First-principles data

Crystal	Space group	Theory	Remark	Result
low-cristobalite AlPO4	-	TPSS	doubtful: it includes the strain energy of another functional's geometry	energy relative to the P6422 phase -7.48 meV atom⁻¹
ordered Mg1.5Zn0.5Au	Cmmm	PBEsol	doubtful: the k-mesh, or the interpolation on it, may be too coarse	DOS near E_F (about ±0.2 eV) 0.267 states/eV per atom
Nb3WCN2	Imm2	PET-OMAD-S (machine-learned potential)	-	E_form -0.8 eV/atom
BiBaK	P-62m	AM05	-	E_form -0.8 eV/atom